alpha-GeTe in R3m, Sc on Ge's site
functional: r2SCAN+rVV10
distance between Sc and its nearest neighbor Te in the +1 charge state: 2.95 Å
displacement of Sc from the lattice site in charge state +1: 0.35 Å